DFT results

According to HSEsol, Pd-site Cu (CuPd) (site 3 of 7) in Fe3Pd13 in No. 38 (substitution level 1/26) has a density of states within about 0.4 eV of the Fermi energy of 0.426 states/eV per atom, a spin polarization ratio near the Fermi energy of -47.70 % and a largest single-site spin moment (m_max) of 3.818 μB.